At the r2SCAN level, Ca3PtO4 (I4/mmm) shows a volume of 13.7 Å3/atom.